First-principles data

- HfO$_{2}$ (hafnium dioxide) (space group P2$_{1}$/c), mode I cleavage on (001), baddeleyite polymorph, lattice parameters a < b < c, monoclinic angle 100°, split between atomic planes spaced by 0.21 Å to give two oxygen-terminated surfaces: DFT-r2SCAN (remark: on a k-mesh that may miss the band edges) theoretical E$_{g}$ with the two halves rigidly pulled apart by 0.15 Å 4.56 eV, theoretical E$_{g}$ with the two halves rigidly pulled apart by 0.3 Å 4.37 eV, theoretical E$_{g}$ with the two halves rigidly pulled apart by 0.45 Å 4.10 eV, theoretical E$_{g}$ with the two halves rigidly pulled apart by 0.49 Å 4.04 eV, theoretical E$_{g}$ with the two halves rigidly pulled apart by 0.6 Å 3.90 eV, theoretical E$_{g}$ with the two halves rigidly pulled apart by 0.8 Å 3.74 eV
- β-Si3N4(0001) with 6.0 NH2 and 6.0 NH per nm², band of the antisymmetric Mo-C stretch of C bonded to Mo and O (mixed with the skeletal bend at C bonded to Mo and O; 2 modes per cell) at the reacting site after the step Mo(CO)6 → Mo(CO)5* + CO, 1.5 nm² cell: r2SCAN+rVV10 (remark: such values missed their lab check in r2SCAN+rVV10; the product may have lower forms) intensity-weighted average harmonic wavenumber 411 1/cm, harmonic frequency with H replaced by D 411 1/cm
- partially I-substituted Si(100)-(2×1):H (one H per dimer atom, 0.8 H nm⁻² exchanged for I), 1.18 nm² supercell: r2SCAN+rVV10 mean QTAIM (Bader) atomic charge in the starting surface, surface Si subsequently bonded to 1 added I 0.68 e, mean Bader charge of surface Si bonded to 1 added I, after modification 0.35 e, d$_{bb}$(Si–Si), mean over intact back bonds, before modification, surface Si bonded to 1 added I 2.373 angstrom, post-modification average Si–Si back-bond distance (unbroken bonds) at surface Si sites with 1 added I 2.371 angstrom
- Ti(CH$_{3}$)Br$_{3}$ adsorbate on Al$_{3}$Ti(110), Al-terminated: rev-vdW-DF2 sum of net atomic Bader charges over the adsorbate -1.61 e, ΔΦ (after minus before adsorption) at one adsorbate per 1.4 nm² 0.12 eV, highest-frequency harmonic mode of the adsorbate 2995 1/cm
- Mo(110) with 5.4 Cl per nm² on its terrace, etch step *MoCl3 + *Cl → MoCl4(g) (the Mo is an adatom, and takes Cl from the terrace), 1.12 nm² cell: r2SCAN+rVV10 (remark: not checked against measurements; a structure isn't fully relaxed; the open-shell product is less sure) maximum energy climb along the path through desorption, from any state to a later one 5.02 eV
- amorphous InGaZnO4 of low density (5.24 g/cm³), In atom (with a share of the trapped electrons; neighbours O at 2.13, 2.22 and 2.32 Å; nearest metal Zn at 2.65 Å; 1.7 Å from the defect) at an O vacancy (charge 0; the missing O was bonded to 1 In and 2 Zn; nearest metals In at 1.7 Å, Zn at 1.7 Å, Zn at 2.9 Å, Ga at 3.1 Å and Ga at 3.3 Å): DFT-r2SCAN (remark: not checked against measurements; a learned potential made the glass; with the core hole its sign may differ) initial-state In 1s core-level binding energy shift relative to the In average in the defect-free film 0.33 eV, ΔE$_{B}$(In 1s, initial state) with respect to the same site in the defect-free cell 0.20 eV
- gas-phase reaction Mo(cod)(CO)4 → Mo(cod)(CO)3 + CO, cod: 1,5-cyclooctadiene: PBE0-D3(BJ) (remark: this method missed its lab check) bond dissociation energy at 298 K (as an enthalpy) 161.0 kJ/mol, reaction entropy at 298 K and 1 bar 164 J/(mol K)
- clean Ru(0001) surface, MoCl5 adsorbed on a full inhibitor layer of trimethoxy(propyl)silane (bound by Si(nPr)(OMe)3 → SiC6H15O3* + ½ H2; 1.9 per nm²), less one molecule per cell,, surface cell area 1.57 nm²: r2SCAN+rVV10 shortest Cl–Ru distance between the molecule and the surface (Cl in the molecule, Ru in the surface) 2.40 angstrom, shortest Mo–Ru distance between the molecule and the surface (Mo in the molecule, Ru in the surface) 2.48 angstrom, vertical distance of the precursor's Mo above the undisturbed layer's highest heavy atom -3.1 angstrom, net Bader charge of the adsorbed molecule -1.36 e
- H on O's site in a stack of amorphous SiO$_{2}$ between TiN(001) electrodes with 1.7 more O per nm², 2.0 Å from the terminating plane of the electrode at interface 1, local bonding 2 Si + 1 Ti, density per area 8.6×10¹³ cm⁻²: DFT-PBEsol (remark: one site in one model) ΔN$_{Bader}$ of the electrode due to the defect (positive for electrons gained) -0.40, Bader effective charge of the H atom (negative = electrons gained) -0.68 e
- Mg_4 cluster on the clean Ti-terminated TiN(111) surface, lowest total energy among the structures sampled, no cluster-surface reaction: DFT-PBEsol (remark: the same calculation in r2SCAN+rVV10 missed its lab check; the slab's magnetism may be an artefact) ΔE per atom relative to bulk metal -0.49 eV, E$_{bind}$ per atom, free-atom reference (positive = stable) 2.21 eV, E_2 + E_2 − E$_{N}$ (adsorbed clusters, N the total number of atoms) 0.30 eV
- gaseous CoCl2(NH3)⁺, cation of: amminedichlorocobalt: ωB97M-V//ωB97X-D3(BJ) 2S+1 (ground state) 5
- clean α-Al$_{2}$O$_{3}$(0001), surface Al atom (bonded to 5 O; 1.4 Å below the adsorbate-free surface's top heavy atom) beside reacted Ta(NMe2)5 (split into C8H24N4Ta (on Al and O) and C2H6N (on Al)), adsorbed at a surface density of 0.73 × 10¹⁴ per cm²: r2SCAN on r2SCAN+rVV10 geometries (remark: other products may be lower) ground-state partial charge on Al from Bader analysis 2.50 e, net Bader charge of the core-ionized aluminum atom, core-hole charge included 2.95 e
- crystalline ZrF$_{4}$ (space group C2/c), etch reaction ZrF4(s) + 3 NH3(g) → ZrF(NH2)3(g) + 3 HF(g): ωB97M-V//r2SCAN+rVV10 (remark: only r2SCAN+rVV10 has a lab check's verdict) overall reaction energy, normalized per atom removed 6.37 eV
- La7Ni16 (space group I-42m), r2SCAN structure: r2SCAN+SOC Sharvin conductance per unit area through the (001) plane 0.224 ×10¹⁵ S/m², Sharvin conductance per unit area through the (100) plane 0.216 ×10¹⁵ S/m², Sharvin conductance per unit area through the (110) plane 0.220 ×10¹⁵ S/m², Sharvin conductance per unit area through the (101) plane 0.225 ×10¹⁵ S/m², Sharvin conductance per unit area through the (111) plane 0.225 ×10¹⁵ S/m²
- In_Si in Mo$_{3}$Si(110) (Si termination, depth 3.2 Å): rev-vdW-DF2 In z-coordinate relative to the top atoms of the clean slab (positive towards vacuum) -3.18 angstrom, In offset from the lattice site 0.05 angstrom, distance between In and the closest Mo atom 2.73 angstrom, partial charge on In from Bader analysis -0.15 e, greatest distance moved by a host atom 0.14 angstrom
- amorphous SiO$_{2}$ with 4.1 OH/nm², (cyclopentadienyl)tris(dimethylamido)hafnium adsorbed on a full inhibitor layer of 2,2,6,6-tetramethyl-3,5-heptanedione (enol) (bound by Hthd + OH* → C11H19O2* + H2O; 1.4 per nm²), less one molecule per cell,, surface cell area 1.45 nm²: optB88-vdW//r2SCAN+rVV10 (remark: not checked against measurements; one patch of a glass that a learned potential made; the slab has a lower form) E$_{ads}$ of the molecule (negative = bound) -1.33 eV